Calculated properties

Task: estimate the DFT-r2SCAN result for monoclinic Ti3Fe5RuSi2Ge [Cm].
Answer: hole effective mass (harmonic mean over directions) 0.399 m₀, G_VRH 155.5 GPa, E_VRH 385.2 GPa, E_mix (ref. Ti3Fe5RuSi3 and Ti3Fe5RuGe3, both Imm2) 0.156 meV per atom, VRH Poisson's ratio 0.238 and longitudinal wave speed cL in a polycrystal 7.691 km/s

Q: What does N12 give for KIBr2 [R-3m] (remark: doubtful)?
A: The hole effective mass (harmonic mean over directions) is 2.267 m₀.

Task: estimate the optPBE-vdW result for triclinic Zn5TeS2Se2 [P1].
Answer: hole effective mass (harmonic mean over directions) 0.294 m₀

Task: estimate the DFT-r2SCAN result for tetragonal K2MgSnS4 (potassium magnesium tin sulfide) [I-42m].
Answer: hole effective mass (harmonic mean over directions) 1.054 m₀, G_VRH 16.98 GPa, E_VRH 42.30 GPa, elastic stiffness c11 50.68 GPa, elastic stiffness c12 11.48 GPa and elastic stiffness c13 9.39 GPa

Task: estimate the DFT-HSE06 result for hexagonal TiSiO4 [P6_3mc] (remark: doubtful).
Answer: hole effective mass (harmonic mean over directions) 1.704 m₀

Task: estimate the r2SCAN-L result for monoclinic Pb4CdTe5 (lead cadmium telluride) [C2/m].
Answer: hole effective mass (harmonic mean over directions) 0.242 m₀

Q: What does MGGAC give for CdZn3S2Te2 [P3m1]?
A: The hole effective mass (harmonic mean over directions) is 0.381 m₀.

Task: estimate the DFT-PBEsol result for AuCuAl2Te4 [C2].
Answer: hole effective mass (harmonic mean over directions) 0.205 m₀

Task: estimate the mBEEF result for a 2D sheet of monoclinic LuInI6 (lutetium indium iodide) [C2] (layer count 2) (remark: doubtful).
Answer: hole effective mass (harmonic mean over directions) 0.819 m₀

Q: What does HSEsol give for orthorhombic Cd4HgS4Te [Imm2] (remark: doubtful)?
A: The hole effective mass (harmonic mean over directions) is 0.564 m₀.

Task: estimate the DFT-HSE06 result for Ag2ZnSiS2Se2 [P1] (remark: doubtful).
Answer: hole effective mass (harmonic mean over directions) 0.941 m₀

Q: What does DFT (LDA) give for trigonal Zn6Te5S [P31m]?
A: The hole effective mass (harmonic mean over directions) is 0.228 m₀.